Computed values

Within PBE0-D3(BJ)//ωB97X-D3(BJ), the gas-phase dissociative ionization e⁻ + iPrCpH → iPrCp⁺ (rearranged) + H + 2 e⁻ (parent molecule: 1-isopropylcyclopentadiene) is found to have a 0 K thermochemical threshold energy of 10.27 eV.